| Compound | Symmetry | Case | Theory | Remark | Formation energy [eV] |
|---|---|---|---|---|---|
| LaTl₅S₄ | P-1, triclinic | neutral interstitial O, supercell size: 30 atoms, reference: pure elements | DFT-LDA | doubtful: it includes the strain energy of another functional's geometry | -0.64 |
| CaScSe₂ | P4/nmm, tetragonal | neutral interstitial C, supercell size: 32 atoms, reference: pure elements | rMS-RPBEl | doubtful: it includes the strain energy of another functional's geometry | 2.21 |
| WSi₅C₆ | Pmm2, orthorhombic | neutral W vacancy, supercell size: 48 atoms, reference: pure elements | hybrid DFT (HSE06) | doubtful: it includes the strain energy of another functional's geometry | 2.06 |
| Co₂AgAl₂ | R3m, rhombohedral | neutral Co-on-Ag antisite, supercell size: 35 atoms, reference: pure elements | PET-OMat-S (machine-learned potential) | - | 0.16 |
| Mg₂NiAg | Fm-3m, cubic | neutral Ni vacancy, supercell size: 32 atoms, reference: pure elements | DFT-LDA | - | 0.20 |
| Sc₂Te | I4/mmm, tetragonal | neutral Sc-on-Te antisite, 30-atom supercell, Sc-rich conditions | DFT (PBEsol) | - | 1.59 |
| ordered Sc₀.₆₂₅Al₀.₃₇₅N | P4mm, tetragonal | neutral Al-on-Sc antisite (site 1 of 4), supercell size: 32 atoms, reference: pure elements | MS-B86bl | doubtful: it includes the strain energy of another functional's geometry | 1.76 |
| ordered PbS₀.₈₇₅Se₀.₁₂₅ | Cmmm, orthorhombic | neutral Se-on-S antisite (site 3 of 3), supercell size: 32 atoms, reference: pure elements | DFT (r2SCAN) | doubtful: it includes the strain energy of another functional's geometry | 0.12 |
| CaLa₄Se₅ | I4/m, tetragonal | neutral native Ca interstitial, supercell size: 30 atoms, reference: pure elements | DFT (PBEsol) | - | 3.71 |
| Ca₂BiAs | P4/mmm, tetragonal | neutral Bi vacancy, supercell size: 32 atoms, reference: pure elements | DFT (r2SCAN) | - | 1.08 |
| La2Ag3CuSn4 | P-4m2 | neutral Sn vacancy (site 3 of 3), 30-atom cell, from the pure elements | PET-OMAD-S (machine-learned potential) | - | 1.14 |
| ZrSn3S7Se | P1 | neutral Se interstitial, 24-atom cell, from the pure elements | rVV10 | - | 1.22 |
| PbZrO₃ (PZO) | Imma, orthorhombic | neutral Pb-on-Zr antisite, supercell size: 30 atoms, reference: pure elements | MACE-MPA-0 (machine-learned potential) | - | 7.62 |
| LaYNi₄Ga₂ | P-6m2, hexagonal | neutral native Ga interstitial, supercell size: 32 atoms, reference: pure elements | TM | doubtful: it includes the strain energy of another functional's geometry | -0.06 |
| CsGaSe₂ | C2/c, monoclinic | neutral Ga vacancy, supercell size: 32 atoms, reference: pure elements | PET-OMat-S (machine-learned potential) | - | 3.07 |
| TaNbCN | P6₃mc, hexagonal | neutral N vacancy, supercell size: 32 atoms, reference: pure elements | DFT (PBEsol) | - | 2.66 |
| CoPtNi₃Al₃ | Pm, monoclinic | neutral Al-on-Ni antisite (site 2 of 3), supercell size: 24 atoms, reference: pure elements | hybrid DFT (HSE06) | doubtful: it includes the strain energy of another functional's geometry | -0.06 |
| SnPt₃S₈ | - | neutral S vacancy (site 2 of 4) in a sheet, supercell size: 36 atoms, reference: pure elements | PET-MAD-S 1.6 (machine-learned potential) | - | 2.41 |
| Mg₃Ru₃Ga₂B | P-62m, hexagonal | neutral Mg-on-Ru antisite, supercell size: 27 atoms, reference: pure elements | hybrid DFT (HSE06) | doubtful: it includes the strain energy of another functional's geometry | 0.80 |
| TaNbMo₂S₈ | Pmm2, orthorhombic | neutral native S interstitial, supercell size: 24 atoms, reference: pure elements | r2SCAN+D3(BJ) | - | 2.03 |
| Ti₂Mo₄Si₅ | C2/c, monoclinic | neutral Ti-on-Si antisite (next to 4 Mo, 2 Si and 4 Ti), supercell size: 44 atoms, reference: pure elements | hybrid DFT (HSE06) | doubtful: it includes the strain energy of another functional's geometry | 1.82 |
| In₃AlAs₂Sb₂ | Pmm2, orthorhombic | neutral In-on-Sb antisite (next to 4 In), supercell size: 32 atoms, reference: pure elements | DFT (PBEsol) | - | 1.19 |
| Hg4ZnSe2Te3 | Cm | neutral Te vacancy (site 3 of 3), 30-atom cell, from the pure elements | DFT-LDA | doubtful: it includes the strain energy of another functional's geometry | 2.02 |
| KNa2Cu3P2 | R-3m | neutral P vacancy, 32-atom cell, from the pure elements | DFT-LDA | doubtful: it includes the strain energy of another functional's geometry | 3.06 |
| Y₂TiPt₃Al₄ | P-4m2, tetragonal | neutral Al-on-Pt antisite (8-fold site), supercell size: 30 atoms, reference: pure elements | DFT (PBEsol) | - | 1.41 |
| Li₂AgMnCl₆ | P1, triclinic | neutral native Cl interstitial, supercell size: 30 atoms, reference: pure elements | DFT (PBEsol) | - | 1.17 |
| FeCr2O4 | Cmcm | neutral Fe vacancy, 42-atom cell, from the pure elements | DFT (PBEsol) | - | -1.49 |
| In₂SbBi | I-42d, tetragonal | neutral In-on-Bi antisite, supercell size: 32 atoms, reference: pure elements | DFT (r2SCAN) | doubtful | 0.78 |
| K₂NaLiTe₂ | P-4m2, tetragonal | neutral Li-on-Na antisite, supercell size: 48 atoms, reference: pure elements | PBEsol+D3(BJ) | doubtful: it includes the strain energy of another functional's geometry | -0.21 |
| BaAgZn₂ | R-3m, rhombohedral | neutral interstitial N, supercell size: 32 atoms, reference: pure elements | DFT (PBEsol) | - | -0.29 |
| Rb₃KAg₂P₂ | Pm, monoclinic | neutral K vacancy, supercell size: 32 atoms, reference: pure elements | MACE-MPA-0+D3(BJ) (machine-learned potential) | - | 0.93 |
| VNi₅In | P4/mmm, tetragonal | neutral Ni vacancy (12-fold site), supercell size: 28 atoms, reference: pure elements | hybrid DFT (HSE06) | doubtful: it includes the strain energy of another functional's geometry | 1.83 |